Q: What does r²SCAN give for the (102) surface of Co3Si2P4 (space group P21/c)?
A: The surface energy σ is 1.45 J/m².

Q: What does r2SCAN+rVV10 give for a (110) slab of gallium sesquitelluride (space group I-42d)?
A: The surface energy σ is 0.51 J/m².

Task: estimate the r2SCAN+rVV10 result for the (10-12) surface of Sr5P3H (space group P63/mcm).
Answer: surface energy σ 0.80 J/m²

Task: estimate the r²SCAN result for a (110) slab of dichromium carbide (space group Pbcn).
Answer: surface energy σ 2.60 J/m²